Simulation summary

| compound | functional | remark | result |
|---|---|---|---|
| PtTe2(0001) [P-3m1] grown on Ti2O3(0001) [R-3c] | r2SCAN+rVV10 | - | work function of PtTe2 minus that of Ti2O3 0.52 eV |
| Pnma Pt2Ge3(100) on Pm-3n Mo3Ge(111) | r2SCAN+rVV10 | the work of separation and contact potential missed their lab checks | work function of Pt2Ge3 minus that of Mo3Ge 0.60 eV |